Calculated properties

Compound & Symmetry & Method & Result \\
\hline
Ga4Ni2Co & I4/mmm & r²SCAN & μ0M 0.15 T; spin polarisation P(EF) -13 % \\
BaLaCr2O8 & C2 & r2SCAN+U & μ0M 0.053 T; spin polarisation P(EF) 100 % \\
Zr3MnFe8 & R3m & r²SCAN & μ0M 1.28 T; spin polarisation P(EF) -11 % \\
FeMg30BiO32 & P4/mmm & r2SCAN+U & μ0M 0.057 T \\
ZrFePd6 & P4/mmm & r²SCAN & μ0M 0.43 T; spin polarisation P(EF) -11 % \\
AgPd4Rh & Fddd & r²SCAN & μ0M 0.33 T; spin polarisation P(EF) -53 % \\
CoY2Ge2 & C2/m & r²SCAN & μ0M 0.057 T; spin polarisation P(EF) -59 % \\
KCuNiSe3 & P21/m & r²SCAN & μ0M 0.020 T; spin polarisation P(EF) 68 % \\
Mn9P8O32 & P-1 & r2SCAN+U & μ0M 0.055 T \\
Al2Ir2FeMnTi2 & P-4m2 & r²SCAN & μ0M 0.22 T; spin polarisation P(EF) -26 % \\
Mn4CoCuS8 & F-43m & r²SCAN & μ0M 0.58 T; spin polarisation P(EF) 100 % \\
CoBiTlF6 & P3 & r2SCAN+U & μ0M 0.23 T \\
MoRb2F7 & Pmn21 & r2SCAN+U & μ0M 0.064 T \\
ScZr5Al3 & P63/mcm & r²SCAN & μ0M 0.061 T; spin polarisation P(EF) 11 % \\
MnNi9Si2 & P4/mmm & r²SCAN & μ0M 0.62 T; spin polarisation P(EF) -50 % \\
ScPtSr2O6 & C2/m & r²SCAN & μ0M 0.091 T; spin polarisation P(EF) -80 % \\
Ir3CoSr4O12 & P-1 & r2SCAN+U & μ0M 0.38 T; spin polarisation P(EF) -95 % \\
IrFeMn6 & P4/mmm & r²SCAN & μ0M 0.95 T; spin polarisation P(EF) -72 % \\
RbMoF6 & Immm & r2SCAN+U & μ0M 0.056 T \\
Fe9Mo2Nb & R-3m & r²SCAN & μ0M 1.59 T; spin polarisation P(EF) 19 % \\
Fe3VSb2P6O24 & P1 & r2SCAN+U & μ0M 0.074 T \\
SnMn2ZnO6 & R3 & r2SCAN+U & μ0M 0.86 T \\
In2Pd2Ti3 & R-3m & r²SCAN & μ0M 0.39 T; spin polarisation P(EF) 46 % \\
Ti2V5W5 & P3m1 & r²SCAN & μ0M 0.26 T; spin polarisation P(EF) -12 % \\
IrRu2O6 & P321 & r²SCAN & μ0M 0.10 T; spin polarisation P(EF) -14 % \\
ScZr3In4 & P4/mmm & r²SCAN & μ0M 0.036 T; spin polarisation P(EF) 10 % \\
PdAgNa2Br6 & P1 & r2SCAN+rVV10 & μ0M 0.044 T; spin polarisation P(EF) 94 % \\
YCoRh & Imma & r²SCAN & μ0M 0.41 T; spin polarisation P(EF) -45 % \\
SnZn2Ca5 & I4/mcm & r²SCAN & μ0M 0.019 T; spin polarisation P(EF) 22 % \\
Pt5Ag & P4/mmm & r²SCAN & μ0M 0.090 T; spin polarisation P(EF) -8 % \\
Cr3Rh4 & C2/m & r²SCAN & μ0M 0.25 T; spin polarisation P(EF) 18 % \\
Rb2Cu2Cl5 & Ima2 & r2SCAN+U+rVV10 & μ0M 0.032 T; spin polarisation P(EF) -77 % \\